DFT results

Crystal & Space group & System & Functional & Remark & Result \\
\hline
tetragonal strontium titanate & I4/mcm, No. 140 & substitutional mercury impurity at the titanium site (Hg$_{Ti}$), spin state with total moment 0 μB for defect charge +2 and 1 μB for defect charge +1 & r²SCAN & one charge is never the lowest (negative U); depends on the cell's size; may include a distortion of the host itself; such values missed their lab check & relaxation energy (charge +2, from the geometry of charge +1) 0.84 eV; Huang Rhys factor (charge +2, from the geometry of charge +1) 16; effective phonon energy (charge +2, along the +2/+1 configuration coordinate) 43 meV; relaxation energy (charge +1, from the geometry of charge +2) 1.05 eV; Huang Rhys factor (charge +1, from the geometry of charge +2) 19; effective phonon energy (charge +1, along the +2/+1 configuration coordinate) 47 meV \\
ordered Hf$_{0.5}$Zr$_{0.5}$O$_{2}$ & Pc, No. 7 & hafnium-site vacancy (V$_{Hf}$), net spin moment: 0 μB for charge -2, 1 μB for charge -3, metastable defect configuration for charge -3 & DD-r²SCAN & a lower electronic state was found; one charge is never the lowest (negative U); such values missed their lab check & relaxation energy (charge -2, from the geometry of charge -3) 2.91 eV \\
wurtzite aluminum nitride & P6$_{3}$mc, No. 186 & complex formed by a nitrogen-site vacancy and a substitutional hafnium impurity at the aluminum site (V$_{N}$–Hf$_{Al}$), spin state with total moment 1 μB for defect charge -1 and 0 μB for defect charge -2 & r²SCAN & such values missed their lab check & relaxation energy (charge -1, from the geometry of charge -2) 0.64 eV; Huang Rhys factor (charge -1, from the geometry of charge -2) 11; effective phonon energy (charge -1, along the -1/-2 configuration coordinate) 49 meV; relaxation energy (charge -2, from the geometry of charge -1) 0.62 eV; Huang Rhys factor (charge -2, from the geometry of charge -1) 10; effective phonon energy (charge -2, along the -1/-2 configuration coordinate) 50 meV \\
c-silicon & - & complex formed by chlorine in an interstitial position and a substitutional germanium atom (Cl$_{i}$–Ge$_{Si}$), spin state with total moment 0 μB for defect charge +1 and 1 μB for defect charge 0 & HISS & the pair isn't bound at some charges; from an extrapolated curve; such values missed their lab check & relaxation energy (charge 0, from the geometry of charge +1) 0.12 eV; Huang Rhys factor (charge 0, from the geometry of charge +1) 11 \\